Calculated properties

Crystal & System & Theory & Remark & Result \\
\hline
monoclinic HfO2(-111) hydroxylated to 2.3 OH/nm² at terminal sites and 2.3 OH/nm² at bridging sites & HfCl4 adsorbed on a full inhibitor layer of butanethiol (bound by BuSH + OH* → C4H9S* + H2O; 3.8 per nm²), less one molecule per cell,, lateral cell area: 1.31 nm² & r²SCAN+rVV10 & not checked against measurements & non-dissociative adsorption energy (negative if bound) -2.05 eV \\
clean (100) surface of TiN & reaction C4H4N* + H2 → pyrrole + H* at a full inhibitor layer of pyrrole (bound by pyrrole → C4H4N* + ½ H2; 3.9 per nm²), lateral cell area: 1.78 nm² & optB88-vdW//r²SCAN+rVV10 & r2SCAN+rVV10 missed its lab check on layers' densities and losses; a lower path may exist & energy of the transition state with respect to the separated reactants 0.79 eV \\
clean W(110) surface & reaction SiH(NMe2)3 → Si(NMe2)3* + H* (SiH(NMe2)3 = tris(dimethylamino)silane) at a full inhibitor layer of aniline (bound by aniline → C6H6N* + ½ H2; 2.7 per nm²), lateral cell area: 1.48 nm² & rev-vdW-DF2//r²SCAN+rVV10 & not checked against measurements & energy of the transition state with respect to the separated reactants 0.96 eV; transition-state energy relative to the adsorbed state 1.69 eV; reaction energy with the products still adsorbed, referenced to the separated reactants -0.79 eV \\
amorphous Al2O3 with 7.2 OH/nm² & reaction O-H* + MoO2Cl2 → O-MoO2Cl* + HCl at a full inhibitor layer of (dimethylamino)dimethyl(3,3,3-trifluoropropyl)silane (bound by SiMe2(C2H4CF3)(NMe2) + H* → SiC5H10F3* + C2H7N; 1.8 per nm²), in-plane cell area 1.11 nm², pressure of the gas 10 Pa & transition-state theory on HSE06-D3(BJ)//r²SCAN+rVV10 & not checked against measurements; from a constrained structure, not a true saddle; one patch of a glass that a learned potential made; the slab has a lower form; with estimated vibrations & Arrhenius activation energy Ea with the adsorbed state as initial state, T = 400 °C 0.74 eV; log10 of the forward rate constant from the adsorbed state (s⁻¹) at 400 °C 5.0; lg of the reactive collision probability at the surface at 400 °C -8.8 \\
amorphous SiO2 with 4.1 OH/nm² & reaction O-H* + Cu(dmap)2 → O-Cu(dmap)* + Hdmap (Cu(dmap)2 = bis(1-dimethylamino-2-propoxo)copper) at a full inhibitor layer of (dimethylamino)trimethylsilane (bound by SiMe3(NMe2) + H* → SiC3H9* + C2H7N; 2.8 per nm²), less one molecule per cell,, lateral cell area: 1.45 nm² & ωB97M-V//r²SCAN+rVV10 & not checked against measurements; an unconfirmed saddle; one patch of a glass that a learned potential made; the slab has a lower form & energy of the transition state with respect to the separated reactants -0.46 eV; transition-state energy relative to the adsorbed state 0.80 eV \\
bare Mo(110) & reaction [C8H17O3P]H* + MoCl5 → [C8H17O3P]MoCl4* + HCl at a full inhibitor layer of octylphosphonic acid (bound by OctPO3H2 → PC8H18O3* + ½ H2; 5.9 per nm²), less one molecule per cell,, 1.54 nm² cell, gas at 10 Pa & transition-state theory on r²SCAN+rVV10 & not checked against measurements; a higher saddle may lie on the way; each molecule is taken to wait as the bound ion; from a constrained structure, not a true saddle; the adsorbed precursor is ionized, so this holds only at about one per cell; the reference layer relaxed to a lower form; with estimated vibrations & log10 of net reaction events per site per second at 250 °C, disregarding competing reactions 0.4; log10 of net reaction events per site per second at 400 °C, disregarding competing reactions 1.7; log10 of net reaction events per site per second at 550 °C, disregarding competing reactions 1.5 \\
clean Ru(0001) surface & reaction [C8H17S]* + RuO4 → [C8H17S]ORuO3* at a full inhibitor layer of 1-octanethiol (bound by OctSH → C8H17S* + ½ H2; 5.7 per nm²), in-plane cell area 1.57 nm², pressure of the gas 10 Pa & transition-state theory on r²SCAN+rVV10 & not checked against measurements; from a constrained structure, not a true saddle; other bonds change too; the adsorbed precursor is ionized, so this holds only at about one per cell; the top may be a constrained point on the way into the layer; with estimated vibrations & log10 of net reaction events per site per second at 150 °C, disregarding competing reactions -2.0; log10 of net reaction events per site per second at 250 °C, disregarding competing reactions -1.5; log10 of net reaction events per site per second at 350 °C, disregarding competing reactions -1.1 \\
clean Cu(111) surface & bis(ethylcyclopentadienyl)ruthenium adsorbed on a full inhibitor layer of 1,2-ethanedithiol (bound by ethanedithiol → C2H5S2* + ½ H2; 6.1 per nm²), less one molecule per cell,, in-plane cell area 1.48 nm², pressure of the gas 10 Pa & transition-state theory on rev-vdW-DF2//r²SCAN+rVV10 & not checked against measurements; the reference layer relaxed to a lower form; with estimated vibrations & log10(θ) at adsorption-desorption equilibrium for the intact molecule, 250 °C, reactions ignored -8.0 \\
amorphous Si3N4, surface groups: 4.3 NH2/nm² + 4.3 NH/nm² & bis(ethylcyclopentadienyl)ruthenium adsorbed on a full inhibitor layer of pinacolborane (bound by HBpin + H* → BC6H12O2* + H2; 1.7 per nm²), less one molecule per cell,, in-plane cell area 1.16 nm², pressure of the gas 10 Pa & transition-state theory on rev-vdW-DF2//r²SCAN+rVV10 & not checked against measurements; one patch of a glass that a learned potential made; the slab has a lower form; with estimated vibrations & log10(θ) at adsorption-desorption equilibrium for the intact molecule, 250 °C, reactions ignored -5.1 \\
OH-terminated a-WO3 (4.1 OH/nm²) as a model for tungsten native oxide & reaction O-H* + Hf(NMe2)4 → O-Hf(NMe2)3* + HNMe2 (Hf(NMe2)4 = tetrakis(dimethylamido)hafnium) at a full inhibitor layer of butylphosphonic acid (bound by BuPO3H2 + OH* → PC4H10O3* + H2O; 1.4 per nm²), lateral cell area: 1.46 nm² & HSE06-D3(BJ)//r²SCAN+rVV10 & not checked against measurements; a higher saddle may lie on the way; an unconfirmed saddle; its electronic state is in doubt; may be too low, as electrons probably enter the slab's coarsely sampled conduction band; one patch of a glass that a learned potential made & energy of the transition state with respect to the separated reactants -0.35 eV; inhibitor-induced shift in transition-state energy (inhibited minus uninhibited surface, each at its best site) 0.90 eV \\